Calculated properties

We ran GGA-PBEsol on the band of the Si-H stretch of SiH bonded to Cl and two Si (one mode per cell) at the reacting site before the step Cl* + H* → HCl(g) (with both atoms from the first of two neighbouring top atoms that aren't dimerised (SiH-Cl and SiH-H); each site atom also has an outer H) on Si(001)-(2×1) slab with the remaining surface sites passivated by hydrogen (slab model with a cell area of 2.4 nm²) and found that its harmonic wavenumber is 2057 cm-1.